Within r2SCAN, the (30-2) Li2Ta5Os3Ir3Al2Sn3 surface (No. 5) is found to have a surface energy γ of 2.2 J/m^2. Within r²SCAN+rVV10, the (11-20) surface of In2Ge2TeSe (R3m) is found to have a surface energy γ of 0.8 J/m^2.